Formula, Space group, System, Functional, Remark, Result
TcBe, No. 51, -, PBEsol, -, ΔH_f -0.04 eV/atom
HfTaC2, No. 166, start: PBEsol, G₀W₀@PBEsol, -, excited-electron lifetime at 2 eV from one-shot GW on top of PBEsol 10.5 fs; inelastic mean free path λ for electrons at 2 eV from one-shot GW with a PBEsol starting point 8.1 nm; PBEsol+G0W0 quasiparticle lifetime of holes 2 eV below the Fermi level 15.4 fs; hole inelastic mean free path at 2 eV (G0W0 on top of PBEsol) 11.2 nm; inelastic mean free path λ for electrons at 5 eV from one-shot GW with a PBEsol starting point 1.8 nm
LiGaGe2N4, Pmn21, -, HSE06, -, net spin moment 0.00 μB/atom
Ti7Co6B8, P6/m, -, "a learned potential, Reuss's bound at 300 K, on a structure that the potential relaxed and DFT didn't", -, bulk modulus in the Reuss approximation at 300 K computed with a machine-learned force field 223.4 GPa
ordered Ge0.75Si0.25S2, No. 81, -, a fit to the RPA's screening (on r2SCAN's bands), -, screening wavenumber 1.24 Å⁻¹
MgGaTiN3, No. 9, -, "r2SCAN, of the electrons alone, at long wavelengths", -, birefringence Δn 0.081; optical refractive index 2.414
In5Ta5O4(CN2)F20, No. 99, -, HSE06, without LO-TO splitting, highest-frequency Γ mode without LO–TO splitting 2266 cm-1
Tl4SnTe3, No. 140, "temperature: 600, bands: hse06, doping: 21", "Boltzmann transport at a constant relaxation time (r2SCAN's bands fitted to HSE06's, with spin-orbit coupling)", -, "p-type PF_max (600 K, τ = 10 fs) 35.1 μW/(cm K²); maximum p-type power factor along the best axis at 600 K (τ = 10 fs) 73.3 μW/(cm K²); ratio of the maximum p-type power factor along the best axis to the worst-axis power factor at the same carrier concentration and 600 K 4.2"
La2YMg2, No. 166, -, r2SCAN, -, net spin moment 0.00 μB/atom
MoS2 (molybdenum disulfide), No. 194, -, "PBEsol, with the gap widened to HSE06's", -, electronic dielectric constant with a scissor shift to the HSE06 band gap 11.5; static permittivity ε_s (HSE06-corrected band gap) 11.7
TlLaSe2, No. 166, -, r2SCAN, -, theoretical density 6.43 g cm⁻³; energy above the lowest-energy combination of other phases -30 meV atom⁻¹; cohesive energy E_c 4.44 eV/atom
Cu2ScO4, C2/c, -, r2SCAN+U, -, modulus of rigidity 79 GPa; Young modulus 207 GPa
InGe2As, No. 25, -, r2SCAN+rVV10, -, theoretical density 5.49 g cm⁻³; energy above the lowest-energy combination of other phases 53 meV atom⁻¹; cohesive energy E_c 3.58 eV/atom
MnCr2O4 (manganese chromite), No. 227, -, r2SCAN+U, -, modulus of rigidity 71 GPa; Young modulus 189 GPa
CaZn2Si4As6, P3, -, HSE06, -, calculated band gap 1.34 eV
BaMn2As2 (barium manganese arsenide), No. 139, temperature: 300, "Boltzmann equation in PET-OMat, on a structure that the potential relaxed and DFT didn't", -, "average lattice thermal conductivity at 300 K from the Boltzmann transport equation with a machine-learned potential 6.43 W/m·K; largest principal value of the lattice thermal conductivity tensor at 300 K (machine learning interatomic potential, phonon BTE) 6.91 W/m·K; Boltzmann-transport lattice thermal conductivity κ_l along the poorest-conducting direction at 300 K from a machine-learned force field 5.48 W/m·K; ratio of maximum to minimum directional lattice thermal conductivity at 300 K from the Boltzmann transport equation with a machine learning interatomic potential 1.26; mean lattice contribution to the thermal conductivity at 300 K with all elements monoisotopic (Boltzmann equation, machine-learnt potential) 6.47 W/m·K; avg. phonon linewidth/frequency (300 K, BTE, ML potential) 0.78 %"
BaAl4, No. 139, -, "r2SCAN, from the optical spectrum", -, conduction-electron plasma energy 3.95 eV
ScNb3O6, P63/mcm, -, r2SCANh, -, volume 11.8 A^3/atom
Y3AlN2, P63/mmc, -, "r2SCAN, from the Fermi surface", -, average plasma frequency 3.65 eV
RbZrF5, No. 2, -, PBE0, without LO-TO splitting, highest-frequency Γ mode without LO–TO splitting 586 cm-1
TiNiP, No. 62, -, r2SCAN, -, theoretical density 6.19 g cm⁻³; energy above the lowest-energy combination of other phases -111 meV atom⁻¹; cohesive energy E_c 5.37 eV/atom; D(E_F) 0.62 per eV per atom
Cu2MgO4, No. 88, -, r2SCAN+U, -, volume 9.6 A^3/atom
LiBa6ScTe4S6, No. 147, -, r2SCAN+rVV10, -, ΔH_f -2.00 eV/atom
Lu2PtTe2, No. 166, -, r2SCAN+rVV10, -, volume 29.2 A^3/atom